Calculated properties

ZrMoSi2 in #166 by DFT (r2SCAN) -> density of electronic states g(E) within roughly 0.2 eV on either side of the Fermi level 0.572 states/eV per atom, average Fermi velocity 3.701 10⁵ m/s, arithmetic mean of the Voigt and Reuss shear moduli 53.44 GPa, polycrystalline Young's modulus (Hill) 142.8 GPa, C11 223.1 GPa, C12 93.17 GPa